crystal  system  method  remark  result
gas-phase dissociative electron attachment e⁻ + HtBu-amd → (CH3)3CNHC(CH2)NC(CH3)3⁻ + H  parent molecule: N,N'-di-tert-butylacetamidine  r²SCAN-D4//ωB97X-D3(BJ)  not checked against measurements  thermochemical threshold Eth(0 K) 2.59 eV
SiH2OCH3(ads) → CH3O(ads) + SiH2(ads) on NbSi2(10-12) with Si termination  -  harmonic transition-state theory on rev-vdW-DF2  this method missed its lab check on barriers; the surface itself rearranges  log10(k1/s⁻¹), forward step, T = 200 °C 11.7; log10(k1/s⁻¹), forward step, T = 300 °C 11.9; log10(k1/s⁻¹), forward step, T = 400 °C 12.1
α-quartz silicon dioxide  F-Ge pair (F_O–Ge_Si), charge 0, spin 1/2, about C1 symmetry, nucleus: Ge with 3 O at 1.75 to 1.77 Å, part of the defect and with the most spin  DD-PBE0 on HSE06 geometries  -  ⁷³Ge quadrupolar coupling constant -9.63 MHz; integrated spin magnetization in the atom's Voronoi volume 0.559 electrons
CF2 adsorbed on the Ir(111) surface  -  r²SCAN+rVV10//rev-vdW-DF2  the same calculation in rev-vdW-DF2 missed its lab check  formation energy referenced to gas-phase HF, CH4 and H2 1.84 eV